Computed values

When triclinic CaGe2O5(10-1)/ferroelectric orthorhombic HfO2(100) is calculated with r²SCAN+rVV10, the interfacial work of separation is 2.27 J/m^2, the shortest distance across the interface is 1.86 Å and the interface dipole is -2.02 eV.
When α-Pt2Si(101)/zircon-type GdVO4(110) is calculated with r²SCAN+rVV10 (remark: this method failed a lab check: work of separation), the interfacial work of separation is 0.66 J/m^2.
When hexagonal Tc(10-10)/monoclinic Y2SiO5(20-1) is calculated with r²SCAN+rVV10 (remark: this method failed a lab check: work of separation), the interfacial work of separation is 1.75 J/m^2.
When R-3m Ti5Al2C3(0001) on P6422 TaSi2(0001) is calculated with r²SCAN+rVV10, the interfacial work of separation is 4.70 J/m^2, the shortest distance across the interface is 2.51 Å and the CPD is 0.42 eV.
We ran r²SCAN+rVV10 on hexagonal WB2(0001)/wolframite InNbO4(110) (remark: this method failed a lab check: work of separation) and found that its interfacial work of separation is 2.57 J/m^2.
We ran r²SCAN+rVV10 on cubic ScAl3(110)/rhombohedral SmSI(0001) (remark: this method failed a lab check: work of separation) and found that its interfacial work of separation is 0.34 J/m^2.
We ran r²SCAN+rVV10 on hexagonal LiPd(10-11)/orthorhombic SrV2O6(001) (remark: this method failed a lab check: work of separation) and found that its interfacial work of separation is 1.34 J/m^2.
We ran r²SCAN+rVV10 on R-3m Y2C(0001) on Fd-3m HfMo2(111) and found that its interfacial work of separation is 3.12 J/m^2, its shortest distance across the interface is 2.95 Å and its CPD is -0.68 eV.
When cubic LaSn3(111)/rhombohedral RbLaO2(0001) is calculated with r²SCAN+rVV10 (remark: this method failed a lab check: work of separation), the interfacial work of separation is 0.27 J/m^2.
When X1-La2SiO5(100)/cubic HfO2(110) is calculated with r²SCAN+rVV10, the interfacial work of separation is 1.41 J/m^2, the shortest distance across the interface is 2.06 Å and the interface dipole is -0.76 eV.
We ran r²SCAN+rVV10 on Ia-3 Y2O3(110) on Fm-3m PbSe(110) and found that its interfacial work of separation is 0.75 J/m^2, its shortest distance across the interface is 2.26 Å and its interface dipole is -1.14 eV.
When δ-NbN(100)/cubic BeS(100) is calculated with r²SCAN+rVV10 (remark: this method failed a lab check: work of separation), the interfacial work of separation is 1.46 J/m^2.
We ran r²SCAN+rVV10 on TiN(001) on a W-terminated W2B(001) (CuAl2 type) substrate and found that its interfacial work of separation is 3.18 J/m^2, its work of adhesion W_ad (at most 2γ_metal) is 3.18 J/m^2 and its equilibrium interface separation d_eq is 2.05 Å.
We ran r²SCAN+rVV10 on Ni(111) on a TiSi(001) (FeB type) substrate (remark: this method failed its lab check) and found that its interfacial work of separation is 3.74 J/m^2, its work of adhesion W_ad (at most 2γ_metal) is 3.74 J/m^2 and its contact angle θ is 59 deg.
We ran r²SCAN+rVV10 on Pm-3m ThTe(110) on Ia-3 Pr2O3(110) (remark: this method failed a lab check: work of separation) and found that its interfacial work of separation is 1.99 J/m^2.
When Ir(001) on a Pd2Si(11−21) (Fe2P type) substrate is calculated with r²SCAN+rVV10, the interfacial work of separation is 4.28 J/m^2, the work of adhesion W_ad (at most 2γ_metal) is 4.28 J/m^2, the contact angle θ is 78 deg and the equilibrium interface separation d_eq is 1.50 Å.
When Pt(111) on SnO2(100) (rutile structure) is calculated with r²SCAN+rVV10 (remark: this method failed a lab check: a work of adhesion's change between two substrates), the interfacial work of separation is 1.39 J/m^2, the work of adhesion W_ad (at most 2γ_metal) is 1.39 J/m^2 and the contact angle θ is 110 deg.
We ran r²SCAN+rVV10 on Cc Cu2SiS3(010) on F-43m NbFeSb(110) and found that its interfacial work of separation is 1.94 J/m^2, its shortest distance across the interface is 2.19 Å and its interface dipole is 1.05 eV.
When hexagonal ZrB2(0001)/InSe(0001) [P-6m2] is calculated with r²SCAN+rVV10 (remark: this method failed a lab check: work of separation), the interfacial work of separation is 2.24 J/m^2.
When Fm-3m Yb(111) on R-3m Bi2Te2Se(0001) is calculated with r²SCAN+rVV10 (remark: this method failed a lab check: work of separation), the interfacial work of separation is 1.23 J/m^2.
When monoclinic Ta2Se3(10-1)/cubic PbS(110) is calculated with r²SCAN+rVV10 (remark: this method failed a lab check: work of separation), the interfacial work of separation is 0.39 J/m^2.
We ran r²SCAN+rVV10 on P4/nmm AgLaOS(001) on P-4m2 AlGaAs2(001) [zincblende (100)] and found that its interfacial work of separation is 1.64 J/m^2, its shortest distance across the interface is 2.29 Å and its interface dipole is -0.26 eV.
We ran r²SCAN+rVV10 on cubic Gd3Ga5O12(110)/cubic GaSb(110) and found that its interfacial work of separation is 1.21 J/m^2, its shortest distance across the interface is 1.80 Å and its interface dipole is -0.96 eV.
We ran r²SCAN+rVV10 on antifluorite Na2Te(111)/rhombohedral CaSnF6(01-12) and found that its interfacial work of separation is 0.27 J/m^2, its shortest distance across the interface is 2.16 Å and its interface dipole is -0.17 eV.